Simulation summary

With optB86b-vdW on r2SCAN geometries, we obtain for iron diffusion by exchange with a vacancy in intermetallic NiAl (space group Pm-3m, #221) (replacing aluminum, with an aluminum-site vacancy as its partner) (remark: not checked against measurements) a solute-vacancy binding energy (positive if they attract) of 0.01 eV.